First-principles data

According to DD-PBE0, V_O in a-InGaZnO4 (168-atom cell, configuration 1, Fermi energy at the conduction band edge, ½O2 reference) (remark: a learned potential made the glass; not checked against measurements; the highest saddle's energy is only estimated) has a formation energy of the most stable site plus percolation barrier for migration, charge +2 of 4.47 eV.